DFT results

Calculations on CH3NH2 on Al-terminated Al3Ta(110) with RPBE//rev-vdW-DF2 (remark: the same calculation in rev-vdW-DF2 missed its lab check on binding energies) yield a ΔG of adsorption at 200 °C and a pressure of 10 Pa, harmonic adsorbate model of 0.64 eV, a ΔG of adsorption at 300 °C and a pressure of 10 Pa, harmonic adsorbate model of 0.88 eV and a ΔG of adsorption at 400 °C and a pressure of 10 Pa, harmonic adsorbate model of 1.12 eV.
Calculations on an O atom (bonded to 3 Ga at 1.85 to 1.93 Å) in low-density a-InGaZnO4 model with ρ = 4.75 g·cm⁻³ (defect-free, melt-quenched sample 2) with HSE06 on r2SCAN geometries (remark: such values missed their lab check; a learned potential made the glass) yield a ¹⁷O quadrupolar coupling constant C_Q of 5.31 MHz.
Calculations on one He atom in borophosphosilicate glass with three B and two P to 14 Si (modelled as Si28B6P4O75) (at one cell's bottleneck, in a ring of 5 Si, 1 B, 1 P and 7 O atoms, centred 2.23 Å from the nearest atom of the undisturbed glass, closest contact He to B 2.41 Å) with r2SCAN on r2SCAN+rVV10 geometries (remark: not checked against measurements; the glass is a bond-switching model) yield an E_TS − E_gas for permeation (TS: highest point of the easiest path through the glass, gas: free-gas reference state) of 0.19 eV and a diffusion energy barrier ΔE_diff (top of the easiest pathway through the glass, with the lowest-energy site as zero) of 0.20 eV.
Calculations on decomposition of adsorbed Al(CH3)2I to adsorbed Al(CH3)I and adsorbed CH3 on the Mo(110) surface with rev-vdW-DF2 (remark: this method missed its lab check; no saddle was found on the path; a reactant or product has no intact minimum; further bonds break past the saddle) yield a peak energy of the proposed reaction pathway with respect to the gaseous reactant of -0.85 eV.
Calculations on the bond scission of adsorbed NHN that gives NH* and N* on ruthenium (10-11) with harmonic transition-state theory on rev-vdW-DF2 (remark: this method missed its lab check on barriers) yield a log10 of the rate constant of the forward reaction in s⁻¹ at 200 °C of 8.4, a log10 of the rate constant of the forward reaction in s⁻¹ at 300 °C of 9.3, a log10 of the rate constant of the forward reaction in s⁻¹ at 400 °C of 9.9 and a log10 of the backward rate constant in site⁻¹ s⁻¹ at 300 °C and unit coverages of -6.4.
With r2SCAN+rVV10, we obtain for the etch step (*O)3Si(OH) + H2O(g) → (*O)2Si(OH)2 + *OH (H2O breaking the Si-O back bond) on OH-terminated a-SiO2, 4.1 OH/nm² (Si site, starting Si-O bonds (Å): 1.60, 1.63, 1.64, 1.64, cell 1.45 nm²) (remark: one patch of a glass that a learned potential made; one site of one small amorphous model; the surface is metastable, as it has a lower form) a zero-point correction to the activation barrier from the adsorbed state of -0.08 eV, a difference in zero-point vibrational energy between the transition state and the separated reactants of 0.03 eV, a ZPE correction to the adsorption energy before reaction of 0.11 eV and a ZPE correction to the reaction energy (separated reactants → product) of 0.08 eV.
With transition-state theory on r2SCAN+rVV10, we obtain for the ligand transfer O* + BF3 → O-BF2* + F*, which hands F to a top Hf atom (originally bonded to 6 O) on clean m-HfO2(-111) (1.31 nm² surface cell) (remark: not checked against measurements; a higher saddle may lie on the way; the saddle covers only a later part of the step) a log10 of the rate coefficient in s⁻¹ for crossing the activation barrier from the adsorbed state, 150 °C of 8.3, a log10 of the rate coefficient in s⁻¹ for crossing the activation barrier from the adsorbed state, 250 °C of 9.3 and a log10 of the rate coefficient in s⁻¹ for crossing the activation barrier from the adsorbed state, 350 °C of 10.0.
With PBE0-D3(BJ)//ωB97X-D3(BJ), we obtain for the gas-phase dissociative ionization e⁻ + Mo(CO)5(CNMe) → Mo(CO)5⁺ + CNMe + 2 e⁻ (CNMe: methyl isocyanide) (remark: not checked against measurements) a thermodynamic threshold (T = 0 K) of 10.23 eV.
With PBEsol, we obtain for F(i) in beta-gallium oxide (q = -1) a smallest eigenvalue of the on-site force-constant matrix of F of 6.8 eV/Å², a F self-force constant in the principal direction of intermediate stiffness of 12.1 eV/Å² and a F self-force constant along the stiffest principal axis of 14.1 eV/Å².
Calculations on the aqueous reaction HF + [SiF3(OB(OH)3)]⁻ → SiF4 + [B(OH)4]⁻ (1 M in pure H2O, no dissociation, no explicit solvent waters) with ωB97M-V/SMD//B3LYP-D4 (remark: ωB97M-V favors borates' fluorination far too much, to judge by measurements; the continuum hydrates HF too weakly; continuum solvation is poor at so high a charge) yield a ΔG at 25 °C of 15.8 kJ/mol and an electronic reaction energy of 24.3 kJ/mol.
With LAK on r2SCAN geometries, we obtain for an O atom (bonded to 3 Ga at 1.78 to 1.99 Å) in amorphous In-Ga-O with In:Ga = 1:5 (defect-free, melt-quenched sample 2) (remark: such values missed their lab check; a learned potential made the glass) a ¹⁷O quadrupolar coupling constant C_Q of 5.56 MHz.
With RPBE + transition-state theory with r2SCAN vibrations, we obtain for the Ca vacancy on Ca-terminated CrB-type CaSi(010) (ideal cut, lowest-energy termination) (remark: the same calculation in r2SCAN missed its lab check on pure metals' adatoms; uses lower magnetic states in which it wasn't relaxed) a log10 of the surface-defect hopping diffusivity in cm²/s at 300 °C, transverse to [001] of -14.8, a log₁₀ δD (surface mass transport, cm³/s, 100 °C, across [001], stoichiometric) of -39.2, a log₁₀ δD (surface mass transport, cm³/s, 300 °C, across [001], stoichiometric) of -28.7 and a log₁₀ δD (surface mass transport, cm³/s, 400 °C, across [001], stoichiometric) of -25.8.
Calculations on the gas-phase ion-pair formation e⁻ + CuCl(PH3) → Cu(PH3)⁺ + Cl⁻ + e⁻ with B2GP-PLYP-D3(BJ)//ωB97X-D3(BJ) (remark: not checked against measurements) yield a thermodynamic threshold (T = 0 K) of 7.30 eV.
With transition-state theory on r2SCAN+rVV10, we obtain for (2,4-dimethylpentadienyl)(ethylcyclopentadienyl)ruthenium adsorbed on a full inhibitor layer of 3-hexyne (bound by hexyne → C6H9* + ½ H2; 2.8 per nm²) on TiN(100) (clean surface) (1.78 nm² supercell) (remark: not checked against measurements; with estimated vibrations) an activation energy for molecular desorption from the Arrhenius equation at 250 °C of 0.74 eV, a log10 of the attempt frequency for molecular desorption in s⁻¹ at 250 °C of 18.9, a log10[k_des,mol (s⁻¹)] at 150 °C of 10.0, a log10[k_des,mol (s⁻¹)] at 250 °C of 11.8 and a log10[k_des,mol (s⁻¹)] at 350 °C of 12.9.
Calculations on the reaction Hf(NMe2)4 → C8H23HfN4* + H* (by C-H scission; Hf(NMe2)4 = tetrakis(dimethylamido)hafnium) at a full inhibitor layer of pyrrole (bound by pyrrole → C4H4N* + ½ H2; 4.0 per nm²) on bare Cu(111) (1.48 nm² cell, gas at 10 Pa) with transition-state theory on rev-vdW-DF2//r2SCAN+rVV10 (remark: not checked against measurements; assumes that the H is carried off; the inhibitors move aside, over an unknown barrier; with estimated vibrations) yield a log10 of the site-normalised net rate (s⁻¹) at 150 °C, parallel reactions not considered of -8.9, a log10 of the site-normalised net rate (s⁻¹) at 250 °C, parallel reactions not considered of -8.2 and a log10 of the site-normalised net rate (s⁻¹) at 350 °C, parallel reactions not considered of -7.8.
Calculations on an In atom (bonded to 6 O; 2.60 Å from the defect) at interstitial H (charge +1; as a hydroxyl; nearest metals In at 2.6 Å, In at 2.6 Å, In at 2.7 Å, Ga at 2.8 Å and Ga at 2.9 Å) in amorphous mixed oxide of indium, gallium and zinc in the atomic proportions 3:1:2 with r²SCAN (remark: such values missed their lab check, which had only other elements; a learned potential made the glass) yield a C_Q(¹¹⁵In) of 216 MHz and an EFG asymmetry parameter η of 0.53.
Calculations on NiSi (space group Pnma) (MnP-type structure, axes b < a < c, in compression along [010], other stresses relaxed) with r²SCAN (remark: not well converged with the k-mesh, so an early peak may not be real) yield a true stress in compression at 6% strain of 2.62 GPa.
With r2SCAN + Boltzmann transport with electron-phonon scattering, we obtain for MoSi2-type Hf2Cu (remark: this method missed its lab check) an electron-phonon resistivity at 295 K along [100] of 27.1 μΩ-cm, a ρ_c(295 K), phonon-limited of 38.1 μΩ-cm, an electron-phonon resistivity ρ_e-ph at 295 K (inverse of the orientationally averaged conductivity) of 30.0 μΩ-cm and a phonon-limited electron mean free path at 295 K, calculated as ρλ divided by the phonon-limited resistivity of 6.20 nm.
With transition-state theory on HSE06-D3(BJ)//r2SCAN+rVV10, we obtain for the etch step (*O)2(*SiH)SiF + HF(g) + H2O(g) → (*O)2SiF2 + *SiH2 + H2O(g) (HF breaking the Si-Si dimer bond, with H2O as the proton's relay; O inserted in two of its back bonds) on Si(100)(2×1)-H, one H atop each dimer atom (1.18 nm² surface cell) (remark: r2SCAN+rVV10 missed its lab check on barriers) a log10 of the rate coefficient in s⁻¹ for crossing the activation barrier from the adsorbed state, 25 °C of -9.1, a log10 of the rate coefficient in s⁻¹ for crossing the activation barrier from the adsorbed state, 250 °C of -0.7 and a log10 of the rate coefficient in s⁻¹ for crossing the activation barrier from the adsorbed state, 600 °C of 3.7.
Calculations on an isolated system of one neutral silicon atom and one neutral rhenium atom (most stable electronic state found within the spin-unrestricted approach) with scalar-relativistic r2SCAN yield a ⟨S²⟩ value at R = 0.6 Å of 0.76, a ⟨S²⟩ value at R = 0.7 Å of 0.77, a ⟨S²⟩ value at R = 0.8 Å of 0.77, a ⟨S²⟩ value at R = 0.9 Å of 0.76, a ⟨S²⟩ value at R = 1 Å of 0.76 and a ⟨S²⟩ value at R = 1.1 Å of 0.76.
Calculations on SiHCl3(ads) → SiHCl2(ads) + Cl(ads) on Si-terminated tetragonal MoSi2(112) with r2SCAN+rVV10//rev-vdW-DF2 (remark: not checked against measurements) yield a ΔE of reaction with adsorbates at infinite separation of -1.40 eV.
Calculations on an In atom (bonded to 5 O; 3.54 Å from the defect) at an O vacancy holding two H (charge 0; as two H on metals; the missing O was bonded to 4 In; nearest metals In at 1.9 Å, In at 2.4 Å, In at 2.6 Å, In at 3.5 Å and In at 3.6 Å) in amorphous mixed oxide of indium, gallium and zinc in the atomic proportions 2:1:1 with r²SCAN (remark: such values missed their lab check, which had only other elements; a learned potential made the glass; includes a lasting rearrangement of the glass) yield a C_Q(¹¹⁵In) of -240 MHz and an EFG asymmetry parameter η of 0.26.
With a mean-field microkinetic model on optB88-vdW//rev-vdW-DF2 (worse than guessing on published processes), we obtain for thermal ALD of Mo3Si on Si-terminated Mo3Si(110) from MoF5, then SiH4, then H2 (doses: 10 Pa for 2 s then 100 Pa for 10 s then 100 Pa for 10 s, with 5 s purges) (remark: this model missed its lab check; growth from the precursor alone may be false; some by-products' volatility is assumed; saturation is unsure, as dense layers rebuild the surface; self-limited growth, off the film's composition; the amount may depend on the film's assumed reach) a net Mo growth per cycle at 300 °C of 16 atoms/nm², a net Si growth per cycle at 300 °C of 31 atoms/nm², a net Mo growth per cycle at 400 °C of 21 atoms/nm² and a net Si growth per cycle at 400 °C of 41 atoms/nm².
Calculations on Fe grown pseudomorphically on Ir(111) with r2SCAN+rVV10 yield a smaller principal misfit strain relative to its own bcc (110) plane (tensile positive) of -5.0 %, a larger principal misfit strain relative to its own bcc (110) (tensile positive) of 16.3 % and a lattice mismatch strain of the film against fcc (111) at the same volume per atom (positive if the film is stretched) of 6.6 %.